Calculated properties

## Rb2Li2PuO4 in C2/m
HSE results
calculated band gap: 3.49 eV

## SrSiAs2 in I-42d, #122
r2SCAN+rVV10 results
shear modulus: 23.1 GPa
Young's modulus: 60.5 GPa
Poisson ratio: 0.31
density: 4.40 g/cm³
hydrostatic bulk modulus: 46.4 GPa
universal anisotropy index: 0.92

## YMg3Pd4 in P4/mmm
r²SCAN results
electrons per atom (filled shells, Y 4d): 2.2
band centre from the Fermi level (filled shells, Y 4d): -2.83 eV
electrons per atom (filled shells, Pd 4d): 9.5
band centre from the Fermi level (filled shells, Pd 4d): -3.30 eV

## LaNiRhSb2 in P4/nmm
r²SCAN results
electrons per atom (filled shells, La 5d): 2.2
band centre from the Fermi level (filled shells, La 5d): -2.72 eV
electrons per atom (filled shells, La 4f): 0.2
band centre from the Fermi level (filled shells, La 4f): -1.84 eV
electrons per atom (filled shells, Ni 3d): 9.0
band centre from the Fermi level (filled shells, Ni 3d): -2.15 eV